pararammelsbergite (As2Ni) (r2SCAN-relaxed structure, a < b < c) was studied in r2SCAN, where its product ρλ of resistivity and mean free path (constant mean free path, along a) equals 65.0 ×10⁻¹⁶ Ω m², its product ρλ of resistivity and mean free path (constant mean free path, along b) equals 59.2 ×10⁻¹⁶ Ω m², its product ρλ of resistivity and mean free path (constant mean free path, along c) equals 45.3 ×10⁻¹⁶ Ω m² and its product ρλ of resistivity and mean free path (constant mean free path, from the conductivity's mean over directions) equals 55.2 ×10⁻¹⁶ Ω m².

Within HSE06, Hf2PdSb3 (space group P-4m2) (r2SCAN structure) is found to have a product ρλ of resistivity and mean free path (constant mean free path, along a) of 15.2 ×10⁻¹⁶ Ω m², a product ρλ of resistivity and mean free path (constant mean free path, along c) of 70.5 ×10⁻¹⁶ Ω m² and a product ρλ of resistivity and mean free path (constant mean free path, from the conductivity's mean over directions) of 20.6 ×10⁻¹⁶ Ω m².

Within LAK, LaPdTl (space group #189) (r²SCAN geometry) is found to have a product ρλ of resistivity and mean free path (constant mean free path, along a) of 26.9 ×10⁻¹⁶ Ω m², a product ρλ of resistivity and mean free path (constant mean free path, along c) of 12.1 ×10⁻¹⁶ Ω m² and a product ρλ of resistivity and mean free path (constant mean free path, from the conductivity's mean over directions) of 19.1 ×10⁻¹⁶ Ω m².

body-centered cubic Mo was studied in RPBE (remark: not checked against measurements), where its product ρλ of resistivity and mean free path (constant mean free path) equals 6.20 ×10⁻¹⁶ Ω m².